r2SCAN+rVV10 gives Mn₂RbCsH₆ (Fm3̄m, cubic) a net spin moment of 0.00 μ_B/atom. r²SCAN predicts that Tc₂TiO₆ (P4₂/mnm, tetragonal) has an atomic volume of 10.8 Å3/atom.